Within r²SCAN, tetragonal O5 Pa2 Se2 Sr2 (I4/mmm, tetragonal) is found to have an electron band mass of 13.00 m0.
Within r²SCAN, BaCa2F7 (C2/m) is found to have an electron band mass of 17.00 m0.